compound  case  functional  remark  standard reduction potential vs. SHE [V]
the aqueous half-reaction [Cu(C5H7O2)(H2O)4]⁺ + e⁻ ⇌ [Cu(C5H7O2)(H2O)] + 3 H2O  ligand, in any protonation state: acetylacetonate  r2SCAN-D4/SMD//B3LYP-D4 with 12 explicit outer waters  the method's mean absolute error on like measurements is 0.30 V  -0.26